Q: What does hybrid DFT (HSE06) give for PbMg3TeSSe2 [Cm]?
A: The calculated lowest direct bandgap is 2.932 eV.

Q: What does hybrid DFT (HSE06) give for ordered Mg$_{0.25}$Cd$_{0.25}$Hg$_{0.5}$Se [I-42m, No. 121]?
A: The calculated lowest direct bandgap is 1.113 eV.

Q: What does PBE0 give for K$_{2}$RhO$_{2}$F [P-3m1, No. 164]?
A: The calculated lowest direct bandgap is 4.478 eV.

Task: estimate the HSE03 result for BeHg2Zn2Se5 [I-4m2].
Answer: calculated lowest direct bandgap 1.194 eV